Computed values

Formula & System & Functional & Remark & Result \\
\hline
CoSi$_2$(111) (bare, Si-Co-Si termination) & Cl atom (bonded to Si of the surface) of reacted WOCl4 (split into Cl2OW (on Co and Si), Cl (on Si) and Cl (on Co and Si)), adsorbed at an areal density of 0.91/nm² & r2SCAN+rVV10 & other products may be lower & bond length Cl-Si (to the surface) 2.05 Å; height above the adsorbate-free surface's top heavy atom 3.1 Å \\
GaAs(110) fully covered with Ga-OH and As-H groups (one OH per top Ga, one H per top As) & Cl atom (in Cl5Si2; bonded to Si; one of 5 alike) of the adsorbed product of the step O-H* + Si2Cl6 → O-Si(SiCl3)Cl2* + HCl (SiCl3 = trichlorosilyl), adsorbed at an areal density of 0.74/nm² & r2SCAN+rVV10 & the surface is metastable, as it has a lower form; the product may have lower forms & bond length Cl-Si 2.04 Å; height above the adsorbate-free surface's top heavy atom 4.8 Å \\